Calculated properties

nickel germanide (Ni2Ge) [P4/nmm]; AM05; calculated band-gap energy: 0.00 eV
SbNO2F6 [Cmmm], at 8 GPa; DFT-LDA; calculated band-gap energy: 3.84 eV